Simulation summary

When ordered NiGe$_{0.5}$Si$_{0.5}$ [Pmn2$_{1}$, orthorhombic] is calculated with LDA (remark: doubtful), the DOS within ~0.2 eV of E$_{F}$ is 0.314 states/eV per atom. We ran PBEsol on a neutral Ge vacancy (site 2 of 7) in Ge7C [P3m1] (32-atom cell) (remark: doubtful) and found that its DOS within ~0.4 eV of E$_{F}$ is 0.224 states/eV per atom.